First-principles data

F/Si(100)-(2×1) with F-Si-Si-F dimers, etch step (*Si)2(*SiF)Si• + CH2F2(g) → (*Si)2(*SiF)SiF + CH2F(g) (the dangling bond taking F from CH2F2), cell area 1.18 nm² by r2SCAN+rVV10 (remark: its k-points omit Γ, so the gap may be too wide) => slab HOMO energy vs. vacuum before the reaction step -6.46 eV, pre-reaction lowest unoccupied energy level of the slab with respect to vacuum -5.38 eV, vacuum-referenced energy of the slab's highest occupied state after reaction and desorption of any volatile product -6.77 eV
hydroxylated monoclinic ZrO2(-111), with 4.5 bridging OH per nm², etch step HF(g) → F (on 1 Zr) + H (on 1 O) (HF splitting its H-F bond, starting over Zr and O), cell area 1.33 nm² by r2SCAN+rVV10 => slab HOMO energy vs. vacuum before the reaction step -6.52 eV, pre-reaction lowest unoccupied energy level of the slab with respect to vacuum -2.10 eV, Δμ_z per cell (surface with adsorbed products − initial surface, z pointing out of the surface) -0.14 e Å
a-SiO2 (4.1 OH/nm²), reaction O-H* + Si2H6 → O-SiH2(SiH3)* + H2 (first ligand exchange), cell area 1.45 nm² by r2SCAN+rVV10 (remark: one patch of a glass that a learned potential made) => E_HOMO − E_vac of the slab after the reaction step with any gaseous product removed -7.52 eV, energy of the slab's lowest unoccupied state relative to the vacuum level after reaction and removal of any gas-phase product -1.91 eV, shift in the cell's dipole toward the vacuum after the step and purge of any gaseous product, referenced to the pre-step surface 0.02 e Å
a-Al2O3 (7.2 OH/nm²), full inhibitor layer of butyl(dimethylamino)dimethylsilane (bound by SiMe2(nBu)(NMe2) + H* → SiC6H15* + C2H7N), A = 1.11 nm², θ = 2.7 molecules nm⁻² by r2SCAN+rVV10 (remark: one patch of a glass that a learned potential made; the slab has a lower form) => energy of the highest occupied electronic state of the slab with respect to the vacuum level -6.27 eV, vacuum-referenced conduction band minimum (CBM) of the slab -2.28 eV